Calculated properties

We ran DFT-LDA on In2SeS [P-6m2] and found that its average volume per atom is 26 Å^3/atom.
We ran r²SCAN+rVV10 on Mg3GaAlO6 [R3m, No. 160] (+1.5% [0001] uniaxial strain, lateral dimensions fixed) and found that its E_strain is 2.006 meV/atom and its σ (uniaxial, tension positive) is 3.990 GPa.
We ran DFT (PBEsol) on PtPdNi2Si4 [Pm, No. 6] and found that its lattice parameter a is 5.350 Å, its b is 3.414 Å, its unit cell dimension c is 5.803 Å, its D_calc is 8.321 g/cm^3, its nearest-neighbor distance averaged over all atoms is 2.321 Å and its β (conventional cell) is 90.05 degrees.
We ran PET-OMat-S (machine-learned potential) on ordered Sn0.5Si1.5GeC [Cm, No. 8] (+2% axial strain in the [100] direction) and found that its average volume per atom is 17 Å^3/atom.
We ran DFT (PBEsol) on Ti3Co3Ge2Si [P-6, No. 174] ((0001)-plane biaxial strain: +2%) and found that its ε_⊥ (normal to the (0001) plane) is -2.104 %.
When NbWCr2N2 [P4/nmm, No. 129] ((100) in-plane biaxial strain of +1.5%, no out-of-plane cell relaxation) is calculated with DFT (PBEsol), the DOS near E_F (about ±0.4 eV) is 0.451 states/eV per atom, the E_strain is 10.86 meV/atom and the mean in-plane stress (negative in compression) is 10.15 GPa.
Experiment gives SrBi2Ta2O9 (Cmc21) at ambient pressure a band gap of 3.94 eV (photoconductivity). When SrBi2Ta2O9 [I4/mmm] (at 6 GPa) is calculated with DFT (PBEsol), the calculated lowest direct bandgap is 2.336 eV.
Experiment gives unstrained Si3N4 (γ, spinel, Fd-3m) a band gap of 5.05 eV. We ran DFT-LDA on β-silicon nitride ((0001)-plane biaxial strain: -1.2%) and found that its calculated lowest direct bandgap is 4.280 eV.